DFT (r2SCAN) run on Ge-doped GaP (F-43m, 3.9×10²⁰ cm⁻³, 1.56% of Ga sites substituted), neutral dopants arranged periodically, fixed undoped r2SCAN cell, without spin-orbit interaction (remark: not checked against measurements; its carriers are neither clearly free nor bound) finished: shift of the valence band edge on doping (aligned at the host's cores) = -0.017 eV, spectral weight kept by the valence band edge = 100 %, share of the valence band edge on Ge = 0.2 %
r2SCAN-D4//ωB97X-D3(BJ) run on intermediate in the homogeneous gas-phase conversion of Ta(NH2)I4 and NH3 into Ta(NH2)2I3 and HI via protolysis, spin multiplicity 1, reacting bonds limited to the existing H-N and the new Ta-N (remark: not checked against measurements) finished: enthalpy at 298 K relative to the separated reactants = -16.4 kJ/mol
DFT (r2SCAN) run on GaN, B–Al defect pair (BGa–AlGa), charge +1, Cs symmetry, local vibrational mode: the 7th highest of 10 found about its light atoms, in a phonon gap (remark: its lab check passed, but had no case like this; further local modes may be missing) finished: harmonic wavenumber = 413 cm-1, harmonic wavenumber (¹⁰B in place of ¹¹B at the defect's B) = 416 cm-1
ωB97X-D3(BJ) run on the reactant complex of the gas-phase protolysis Pt(CH3)2(cod) + H2O2 → Pt(CH3)(OOH)(cod) + CH4, singlet; cod: 1,5-cyclooctadiene finished: entropy at 298 K and 1 bar relative to the separated reactants = -135.7 J/(mol K), total Hirshfeld charge on the first reactant's atoms = 0.05 e